Calculated properties

formula & case & theory & remark & log10 of the uptake rate on TiN(100) over that on Si3N4 at 150 °C & log10 of the uptake rate on TiN(100) over that on Si3N4 at 250 °C & log10 of the uptake rate on TiN(100) over that on Si3N4 at 350 °C \\
\hline
bare TiN(100) surface relative to an amorphous Si3N4 surface with NH2 and NH densities of 4.3 and 4.3 nm⁻² & initial uptake of Co(CO)3(NO) with no inhibitor, partial pressure of the precursor: 10 Pa & transition-state theory on optB88-vdW//r²SCAN+rVV10 (no better than guessing on published processes) & r2SCAN+rVV10 missed its lab check on sticking probabilities; first steps on ideal surfaces, not a film's selectivity; one patch of a glass that a learned potential made; the reference surface relaxed to a lower form; the slab has a lower form; this approach missed its lab check on selectivity; uptake on TiN(100) may be too high & 9.7 & 8.6 & 7.9 \\